Calculated properties

PBEsol predicts that K$_3$Na$_2$AuO$_2$Te (P-4m2) has a hole conductivity effective mass (directional harmonic mean) of 1.384 mₑ, a G$_{Hill}$ of 11.79 GPa, a Young's modulus (Voigt–Reuss–Hill average) of 30.94 GPa, a C$_{11}$ of 47.14 GPa and a C$_{12}$ of 13.32 GPa.

PBEsol gives wolframite-type InVO$_4$ (P2/c) (+2.4% isotropic strain within the (001) plane) a hole conductivity effective mass (directional harmonic mean) of 1.245 mₑ, a total energy per atom referenced to zero strain of 9.582 meV atom⁻¹ and an average of the two in-plane principal stresses (tension taken as positive) of 5.880 GPa.